DFT results

Ni2Co7Fe (P-1); vdW-DF-C09; DOS within ~0.4 eV of E_F 1.151 states/eV per atom; spin polarisation near the Fermi level -56.26 %; largest local magnetic moment (spin contribution) 2.556 μB
KNaGe2As2, (11-20) film, about 8 Å thick; DFT (PBEsol); electron affinity χ 2.70 eV
HfSnTe4 (Cmc21); r2SCAN+D3(BJ); unit-cell edge length a 4.065 Å; unit-cell parameter b 16.43 Å; length of lattice vector c 11.42 Å
AlV2N (R-3m); DFT (PBEsol); ΔH_f -0.83 eV per atom
orthorhombic beryllium silicon nitride, Mo_{Si}, substitution level 1/8; DFT (PBEsol); ΔE_sub 5.09 eV
SnSi3C2Ge2 (Fmm2), neutral Ge-on-Sn antisite, 32-atom cell; DFT (PBEsol); DOS within ~0.4 eV of E_F 0.248 states/eV per atom
hafnia, (110)-oriented film, film thickness ~11 Å; DFT (r2SCAN); electron affinity χ 1.50 eV
Fe11Si5 (Pm-3m), Au_{Si} (site 2 of 3), substitution level 1/10; hybrid DFT (HSE06); DOS within ~0.4 eV of E_F 0.342 states/eV per atom; spin polarisation near the Fermi level -31.56 %; net μ_spin per cell 57.19 μB; largest local magnetic moment (spin contribution) 3.116 μB
Mo4VSi10 (I4/mmm); SevenNet-0 (machine-learned potential); elastic stiffness constant C44 52.68 GPa; Voigt-Reuss-Hill Poisson ratio ν_VRH 0.365
SnIn2Au2Pd3 (R3m), (11-20) facet, film 11.1 angstroms in thickness; optB88-vdW (remark: doubtful: it includes the strain energy of another functional's geometry); surface energy per unit area 0.81 J/m^2
AlCrTaC (P-6m2); r2SCAN+rVV10; DOS within ~0.2 eV of E_F 0.392 states/eV per atom; spin polarisation near the Fermi level 25.68 %; largest local magnetic moment (spin contribution) 1.858 μB
Sn2Na3F6Cl (R-3c), Ca_{Na} (site 2 of 2), substitution level 1/6; DFT (PBEsol) (remark: doubtful: the cells may be in different spin or electronic states, so their differences needn't come from the stated change); net μ_spin per cell 0.500 μB; largest local magnetic moment (spin contribution) 0.059 μB
SnSb2Te4 (R-3m), Pt substituting for Sb, 1 in 8; r2SCAN+rVV10; unit-cell edge length a 4.298 Å; length of lattice vector c 41.51 Å; mean dopant–neighbour distance over the 6 closest atoms 2.793 Å; ΔV_atom/V_atom -2.938 %
SnCuRhTi (F-43m), Zr_{Ti}, substitution level 1/8; r2SCAN+SOC; theoretical energy of the lowest unoccupied state relative to the highest occupied state 0.019 eV
AgCuGa2Se4 (I-4); hybrid DFT (HSE06); mass per unit volume 5.508 g/cm3; average nearest-neighbor distance ⟨d_NN⟩ 2.457 Å; unit-cell edge length a 5.822 Å; length of lattice vector c 11.15 Å; mean nearest-neighbour (NN) distance of selenium for a coordination number of 4 2.489 Å
ordered Hf0.75Ti0.25S0.5Se1.5 (C2), two-dimensional crystal, 2L; r2SCAN+D3(BJ); electron affinity χ 5.34 eV
CuEuSb (P6_3/mmc); DFT (PBEsol); largest local magnetic moment (spin contribution) 6.840 μB
AlFe7 (I4/mmm), Si_{Al}, substitution level 1/4; DFT (PBEsol); unit-cell edge length a 3.953 Å; length of lattice vector c 11.22 Å; mean dopant–neighbour distance over the 8 closest atoms 2.410 Å; ΔV_atom/V_atom -0.850 %
TlHgKTe (F-43m), (110) facet, film 5.7 angstroms in thickness; PET-MAD-S 1.6 (machine-learned potential) (remark: doubtful: the cells may differ in a second way, such as a distortion that only some of them made, so their differences needn't come from the stated change); surface energy per unit area 0.16 J/m^2
BeMn5Te6 (Cm); SCAN+rVV10 (remark: not the ground state); total magnetic moment per atom 2.08 μ_B/atom
Rh3Pt7, (100) film, about 14 Å thick ({110} on the underlying cubic axes), with Au for the outermost Pt; hybrid DFT (HSE06); DOS within ~0.2 eV of E_F 1.017 states/eV per atom
Ga6AsP4Sb (P1); GFN1-xTB (tight binding); cell volume per atom 24.7 Å³/atom
Ta2SiGe (Pmm2), neutral Ta-on-Si antisite, 32-atom cell; MS-PBEl; DOS within ~0.4 eV of E_F 0.435 states/eV per atom
CrWB2 (I4_1md), (110) facet, film 5.3 angstroms in thickness; DFT (PBEsol); theoretical bandgap 0.00 eV
Ti6WCo5 (Immm); DFT (PBEsol); DOS within ~0.4 eV of E_F 0.910 states/eV per atom; spin polarisation near the Fermi level 11.34 %; largest local magnetic moment (spin contribution) 0.611 μB
Zn8S5Se3 (R3m), neutral Se vacancy (site 3 of 3), 48-atom cell, from the pure elements; hybrid DFT (HSE06) (remark: doubtful: it includes the strain energy of another functional's geometry); formation energy 3.49 eV
TiCrSiN (R3m), (11-20) facet, film 4.3 angstroms in thickness; DFT (PBEsol); DOS within ~0.2 eV of E_F 0.824 states/eV per atom; spin polarisation near the Fermi level -16.79 %; largest local magnetic moment (spin contribution) 0.414 μB
ordered WSe1.5Te0.5 (Pm), two-dimensional crystal, layer number N = 1; SOGGA (remark: doubtful); IP 4.97 eV
Mo3TaS4Se4 (Pm), two-dimensional crystal, layer number N = 1; r2SCAN+D3(BJ); ΔH_f -0.86 eV per atom
YB2C2 (I4/mcm); DFT (PBEsol); cell volume per atom 10.0 Å³/atom
Zr3NbN3 (Cmcm), (010) surface, 9.0 Å film; DFT (r2SCAN); surface energy per unit area 1.61 J/m^2
InAuLa (Pnma), (010) facet, film 9.6 angstroms in thickness; hybrid DFT (HSE06); IP 3.59 eV